Calculated properties

Q: What does r²SCAN give for Na2Sb(SO4)F3 (Cmce, No. 64)?
A: The calculated smallest direct band-gap energy Eg,dir is 5.17 eV and the calculated Eg^SOC is 5.04 eV.

Q: What does HSE06 give for Rb2BaNb2O7 (C2/m, No. 12)?
A: The calculated smallest direct band-gap energy Eg,dir is 3.53 eV and the calculated Eg^SOC is 3.14 eV.